Simulation summary

Calculations on an isolated O solute atom in NbTi₂C₂ (C2/c) with r2SCAN meta-GGA yield a ΔH_sol(O on C site) of -5.06 eV, an E_sol(O_C) at the solubility limit of 0.55 eV and a volume change per O atom substituting for C of -1.9 Å^3.